Computed values

We ran LAK on r2SCAN geometries on a Ga atom (bonded to 4 O; 3.10 Å from the defect) at an O vacancy (charge +2; the missing O was bonded to 2 Ga and 1 Zn; nearest metals Zn at 2.8 Å, Ga at 3.0 Å, Ga at 3.1 Å, Ga at 3.1 Å and Zn at 3.1 Å) in a-InGaZnO4 at a low density of 5.24 g/cm³ (remark: such values missed their lab check; a learned potential made the glass; includes a lasting rearrangement of the glass; the sign means little, as η is near 1) and found that its quadrupole coupling C_Q of ⁷¹Ga is 14.0 MHz.